compound & space group & case & theory & result \\
\hline
beta-gallium sesquioxide & C2/m, monoclinic & nearest-neighbor Mg$_\text{Ga}$–N$_\text{O}$ pair, charge +3, spin 1/2, on the O site with 3 Ga at a mean 1.91 Å and the Ga site with 6 O at a mean 2.00 Å, about C1 symmetry, nucleus: Ga with 4 O at 1.79 to 2.03 Å, 2.76 Å from the atom with the most spin & DD-PBE0 on HSE06 geometries & ⁶⁹Ga quadrupolar coupling constant C$_{Q}$ 62.6 MHz; net unpaired spin inside the atomic Voronoi polyhedron 0.008 electrons \\
GaN (gallium mononitride) & - & nearest-neighbor Mn$_\text{Ga}$–P$_\text{N}$ pair, charge +2, spin 1, about C3v symmetry, nucleus: Ga with 4 N at 1.93 to 1.95 Å, 5.77 Å from the atom with the most spin, mean of 6 alike & HSE06 & ⁶⁹Ga quadrupolar coupling constant C$_{Q}$ -5.99 MHz; asymmetry parameter of the electric-field-gradient (EFG) tensor 0.33; net unpaired spin inside the atomic Voronoi polyhedron 0.001 electrons \\